Computed values

BaPdZrTe3 (P21/m) / r2SCAN+rVV10 / closest Pd–Te contact distance 2.67 Å / closest Zr–Te contact distance 2.78 Å / closest Ba–Te contact distance 3.43 Å